DFT results

Sn2O3 in C2/m, +1% biaxial strain in the (001) plane
functional: GW (G0W0@PBEsol)
theoretical E$_{g}$ (direct): 3.029 eV

Ca$_{6}$SnO$_{8}$ in Fm$\bar{3}$m, No. 225, P = 4.5 GPa
functional: TPSSh
theoretical E$_{g}$ (direct): 4.611 eV

YHBrI in P6$_{3}$mc, No. 186, uniaxially strained by -2% along [0001]
functional: r2SCAN+D3(BJ)
average volume per atom: 24.0 Å3/atom

MgY$_{2}$Zn in Fm$\bar{3}$m, No. 225
functional: DFT-HSE06
formation energy from the elements: -0.23 eV per atom